Ca2 K3 O6 W1 [C2/m] was studied in r2SCAN+U, where its K 3p orbital occupancy per atom equals 5.9, its centroid of the occupied K 3p PDOS (E_VBM = 0) equals -14.59 eV, its W 5d orbital occupancy per atom equals 3.3, its centroid of the occupied W 5d PDOS (E_VBM = 0) equals -4.92 eV, its O 2p orbital occupancy per atom equals 5.2 and its centroid of the occupied O 2p PDOS (E_VBM = 0) equals -3.68 eV.

Within r2SCAN, Ir3 Mg2 P1 [R-3m] is found to have a 450 nm reflectance of 59 %, a 550 nm reflectance of 56 %, a 633 nm reflectance of 60 % and a 650 nm reflectance of 60 %.

Ca1 La1 Mg1 O6 Ta1 [Pc] was studied in r2SCAN, where its first-order pressure coefficient of the electronic gap equals 7.4 meV/GPa, its calculated dE_g/d ln V equals -1.14 eV, its calculated volume deformation potential of the minimum direct band gap equals -0.53 eV and its B equals 153 GPa.

Ir1 Nb5 Pt4 [P4/mmm] was studied in r2SCAN, where its mean Nb Bader volume equals 13.1 Å3, its mean Ir Bader volume equals 18.5 Å3 and its mean Pt Bader volume equals 19.2 Å3.

Within r2SCAN, Ag11 Sr1 Zn1 [C2/m] is found to have a DOS at E_F of 0.29 per eV per atom.

Ba1 Zn2 [C2/m] was studied in r2SCAN, where its CIE L* equals 78, its a* equals 5, its colour coordinate b* equals 5 and its C* value in CIELAB color space equals 7.

Ga3 Mn1 Sc3 Si2 [P-62m] was studied in r2SCAN, where its magnetic moment equals 0.00 μ_B/atom.

Mo2AsP [Imm2] was studied in r2SCAN, where its shortest Mo–P bond length equals 2.46 Å and its shortest Mo–As bond length equals 2.53 Å.

Ba2Cu2FeF11 [P32] was studied in r2SCAN+U shifted to the HSE06 gap, where its ordinary refractive index at 589 nm equals 1.55 and its n (E ∥ c, λ = 589 nm) equals 1.53.

ordered ThSb0.8As0.2 [R-3m] was studied in r2SCAN+rVV10, where its C_abs/V of a small sphere in water (400–700 nm) equals 9.8 μm²/μm³ and its C_abs/V of a small sphere in water (700–1350 nm) equals 16 μm²/μm³.

Within r2SCAN+rVV10, As1 Ba2 In1 Te5 [Cmc21] is found to have a volume per atom of 35.2 A^3/atom.

Within r2SCAN, In1 Na1 Sn1 [P63mc] is found to have a calculated band gap of 0.00 eV.

Co2Sc3B2N3 [I4/mmm] was studied in r2SCAN, where its shortest B–N bond length equals 1.48 Å, its shortest Co–B bond length equals 2.01 Å and its shortest Sc–N bond length equals 2.13 Å.

Within r2SCAN+rVV10, Ag1 Nb2 S2 Se4 [C2/m] is found to have a stiffness matrix element C46 of -2.5 GPa.

Within r2SCAN, Ti4Zn3Al [Pmmm] is found to have a B_0 of 115 GPa.

Within r2SCAN, Au7 Ga3 Sn1 [C2/m] is found to have a shortest Au–Ga bond length of 2.52 Å and a shortest Au–Sn bond length of 2.76 Å.